Computed values

We ran AM05 on the (100) surface of MgMnPd6 (space group I4mm) (9.7 Å film) (remark: doubtful: it includes the strain energy of another functional's geometry) and found that its specific surface energy is 1.80 J/m².

When La2NiZnO6(11-20) surface (space group R-3, no. 148) (film thickness 8.2 Å) is calculated with LDA (remark: doubtful: it includes the strain energy of another functional's geometry), the specific surface energy is 1.44 J/m².

We ran PBEsol on the (100) surface of Ga5P3As2 (space group Imm2) (5.9 Å film) and found that its specific surface energy is 0.85 J/m².

When ZrTiNb2N4(11-20) surface (space group P3m1, no. 156) (film thickness 7.5 Å) is calculated with PBEsol, the specific surface energy is 2.83 J/m².

We ran r2SCAN on Na2ThAg2Se4(001) surface (space group C2/m, no. 12) (film thickness 13.9 Å) and found that its specific surface energy is 0.20 J/m².

When Ba3Au(110) surface (space group Cmcm, no. 63) (film thickness 4.2 Å) is calculated with TM (remark: doubtful: it includes the strain energy of another functional's geometry), the specific surface energy is 0.51 J/m².

We ran PBEsol on Sr2PtNiO6(11-20) surface (space group R-3, no. 148) (film thickness 5.6 Å) and found that its specific surface energy is 0.92 J/m².

We ran r2SCAN on TiNb2Si6(001) surface (space group C222, no. 21) (film thickness 19.7 Å) and found that its specific surface energy is 2.37 J/m².